First-principles data

O_i point defect near the interface of a-HfO2 on a-In2O3, 2.5 Å into the amorphous HfO2 from interface 1, bonded to 2 Hf + 1 O at charge +2, bonded to 3 Hf at charge -2, Fermi level at the VBM of amorphous In2O3, against O2 molecules by r2SCAN meta-GGA (remark: one site in one model; its depth differs with its charge; not checked against measurements) -> ΔHf (q = +2) 0.08 eV
aqueous CH3C(O)OOH oxidation of Si-C in Si(OH)F2-CH3, a cluster model for low-k organosilicate glass, 3 further explicit waters, etchant at 1 mol/L, multistep oxidation by ωB97M-V/SMD//B3LYP-D4 (remark: this method missed its lab check; the change with temperature is unreliable; probably too high, as this functional overestimates saddles with a long O-O bond) -> largest free energy barrier at 80 °C measured from the reactants or any preceding minimum 144.2 kJ mol⁻¹, lg(k/s⁻¹) per bond from Eyring theory at 80 °C and c(etchant) = 1 mol/L -8.5
O2(ads) → 2 O(ads) on the Ru(0001) surface with a preadsorbed Me-amd coverage of 3.1 nm⁻², 1.59 nm² cell, Me-amd: N,N'-dimethylacetamidinate by RPBE//rev-vdW-DF2 (remark: any barrier to entering the layer is left out) -> transition-state level on the energy profile, with the gas-phase reactant as zero -1.41 eV
TiSi2 (space group Fddd), single additional Sn atom, having taken the site of one Si, which it pushed off by r2SCAN meta-GGA -> partial charge on tin from Bader analysis -0.29 e, magnetic moment on the Sn atom 0 Bohr magnetons, Ω_rel 28.1 Å3, closest Sn-Ti contact 2.65 Å, closest Sn-Si contact 2.65 Å
an N vacancy near the interface of Si2N2O on Si(001), 2.4 Å into the amorphous Si2N2O from interface 1, at a site bonded to 3 Si by r2SCAN meta-GGA (remark: one site in one model; the defect moves or rebonds away from this site; the same calculation in HSE06 missed its lab check) -> effective correlation energy U_eff at charge state 0 -0.74 eV
amorphous HfO2 capacitor with Ti3AlC(001) electrodes, Cl on O's site (1.9 Å into the amorphous HfO2 from the electrode's outer plane; nearest its centre are Cl at 0.0 Å, Al at 2.2 Å and Hf at 2.6 Å) in a stack by PBEsol on r²SCAN geometries (remark: atoms' shifts narrowly missed their lab check; one small model of the interface; the stack's own moments are left out) -> defect-induced initial-state ΔEB(Hf 4f) for one atom at a distance of 3.5 Å from the defect center 0.16 eV, initial-state Ti 2p core-electron binding energy shift (ΔCEBE) induced by the defect on one atom lying 3.6 Å from its centre, the lower in value of 2 classes at that radius -0.14 eV, defect-induced Ti 2p core-level binding energy shift (initial-state approximation, single atom at 3.6 Å from the defect centre, higher-valued of 2 groups there) 0.03 eV
PF2O* dissociation to PF2* + O* at the (100) surface of rhodium by RPBE//rev-vdW-DF2 -> activation energy (Ea) relative to the adsorbed reactant state 1.31 eV
ferroelectric LiNbO3 (space group R3c), Au on Nb's site by r2SCAN meta-GGA (remark: this charge state isn't settled) -> nearest-neighbour distance dNN of Au (neighbour: O), charge +4 1.96 Å, distance of the Au atom from the lattice site, charge +4 0.46 Å, nearest-neighbour distance dNN of Au (neighbour: O), charge +3 1.98 Å, distance of the Au atom from the lattice site, charge +3 0.21 Å, nearest-neighbour distance dNN of Au (neighbour: O), charge +2 1.97 Å, distance of the Au atom from the lattice site, charge +2 0.19 Å